We ran PBEsol on AuCuLi4Sb2 [#160] (+1% isotropic strain within the (0001) plane) and found that its lowest optical phonon at the zone centre (negative if imaginary) is 38.30 cm⁻¹.